When a (103)-oriented surface of SrIr2Ge2 (I4/mmm, no. 139) (Ir-terminated, with Ge beneath) is calculated with r²SCAN, the surface energy σ is 1.19 J m-2. When a (114)-oriented surface of CuGa3As2Se2 (P-4m2, no. 115) (CuGa3As2Se2-terminated, with CuGa3As2Se2 beneath) is calculated with r²SCAN, the surface energy σ is 0.56 J m-2. We ran r²SCAN on a (10-11)-oriented surface of SrCu2Si (R-3m, no. 166) (terminated by half a plane of Si, with Cu beneath) and found that its surface energy σ is 1.20 J m-2. When a (010)-oriented surface of MnTaV2O8 (Cmmm, no. 65) (terminated by 2 O, with MnTaV2O4 beneath) is calculated with r²SCAN, the surface energy σ is 0.61 J m-2. When the (0001) surface of IrSb (P63/mmc) (ending in half a plane of Sb over Ir) is calculated with r²SCAN, the surface energy σ is 1.69 J m-2. When a (011)-oriented surface of Zn2NiO4 (Imma, no. 74) (terminated by half a plane of Ni, with Zn beneath) is calculated with r²SCAN, the surface energy σ is 1.67 J m-2. When a (10-10)-oriented surface of epsilon-TiO (terminated by half a plane of TiO, with Ti beneath) is calculated with r²SCAN, the surface energy σ is 2.29 J m-2. We ran r²SCAN on a (110)-oriented surface of Mg6Ga2N (Fm-3m, no. 225) (terminated by half a plane of Mg, with Mg2Ga2N beneath) and found that its surface energy σ is 0.99 J m-2. When a (10-1)-oriented surface of BiCuMgS3 (P2_1/m, no. 11) (Bi-terminated, with S beneath) is calculated with r²SCAN, the surface energy σ is 0.56 J m-2. We ran r²SCAN on a (102)-oriented surface of BiCu3S4 (I-42m, no. 121) (S-terminated, with BiCu3S2 beneath) and found that its surface energy σ is 0.28 J m-2. We ran r²SCAN on a (10-11)-oriented surface of Rb2Pb(SeO4)2 (R-3m, no. 166) (terminated by half a plane of Pb, with Rb beneath) and found that its surface energy σ is 0.26 J m-2. When a (101)-oriented surface of MgSe2 (Pnnm, no. 58) (Se-terminated, with Mg beneath) is calculated with r²SCAN, the surface energy σ is 0.34 J m-2. When a (111)-oriented surface of perovskite EuPdH3 (terminated by half a plane of Pd, with EuH3 beneath) is calculated with r²SCAN, the surface energy σ is 0.96 J m-2. We ran r²SCAN on a (111)-oriented surface of B2 TiRh (Pm-3m, no. 221) (terminated by half a plane of Rh, with Ti beneath) and found that its surface energy σ is 1.97 J m-2. We ran r2SCAN+rVV10 on a (10-2)-oriented surface of Ge3SbSe6 (P2_1/m, no. 11) (Se-terminated, with SbSe2 beneath) and found that its surface energy σ is 0.18 J m-2. When a (100)-oriented surface of RhGa3 (P4_2/mnm, no. 136) (terminated by half a plane of Ga, with 2 Ga and Rh beneath) is calculated with r²SCAN, the surface energy σ is 1.14 J m-2. We ran r²SCAN on a (011)-oriented surface of Ag2TeO3 (P2_1/c, no. 14) (O-terminated, with Te beneath) and found that its surface energy σ is 0.27 J m-2. We ran r²SCAN on a (010)-oriented surface of La2Pd3Al5 (Ibam, no. 72) (Al-terminated, with LaPd beneath) and found that its surface energy σ is 1.22 J m-2. When a (101)-oriented surface of Sn4Se3S2 (C2/m, no. 12) (Sn4Se3S2-terminated, with Sn4Se3S2 beneath) is calculated with r2SCAN+rVV10, the surface energy σ is 0.33 J m-2. When a (001)-oriented surface of La3RuSi3 (C2/m, no. 12) (LaSi-terminated, with La beneath) is calculated with r²SCAN, the surface energy σ is 0.86 J m-2. When the (0001) surface of Ba2CaPt7B2 (R-3m) (ending in half a plane of Pt over Ba) is calculated with r²SCAN, the surface energy σ is 0.84 J m-2. We ran r²SCAN on a (10-11)-oriented surface of Sr2Ca(PO4)2 (R-3m, no. 166) (terminated by half a plane of Ca, with Sr beneath) and found that its surface energy σ is 0.75 J m-2. When the (110) surface of CuAu3 (Pm-3m) (ending in half a plane of Au over CuAu) is calculated with r²SCAN, the surface energy σ is 1.15 J m-2. We ran r²SCAN on the (001) surface of NdCuGe2 (Cmcm) (ending in NdCuGe2 over NdCuGe2) and found that its surface energy σ is 0.94 J m-2.